{"formula": "tetragonal Hf2Ga", "sg": "I4/mmm", "xc": "GGA-PBEsol", "formation energy per atom [eV per atom]": -0.3}